DFT results

Formula, System, Functional, Remark, "E_b (positive if bound) vs. interstitial H 5.5 Å into amorphous InGa3Zn2O8, E_F at the conduction band minimum of amorphous InGa3Zn2O8 [eV]"
an O vacancy with added H near the interface of amorphous Al2O3 on amorphous InGa3Zn2O8, 2.6 Å into the amorphous InGa3Zn2O8 from interface 1, HSE06, one site in one model; the passivant doesn't stay bonded at the defect; not checked against measurements, -0.39